| Formula | System | Method | Remark | net Ru growth per cycle at 100 °C [atoms/nm²] |
|---|---|---|---|---|
| thermal ALD of Ru on Ru(10-11) using Ru(DMPD)2 and H2O | doses: 10 Pa for 2 s then 100 Pa for 10 s, with 5 s purges, dmpd: 2,4-dimethylpentadienyl | a mean-field microkinetic model on r2SCAN+rVV10//rev-vdW-DF2 (worse than guessing on published processes) | this model missed its lab check; the model has no sink for the precursor's carbon, so any that stays limits growth; no growth of Ru, with solid C favoured; that may be false, as this functional puts deposition too far uphill | 0.00 |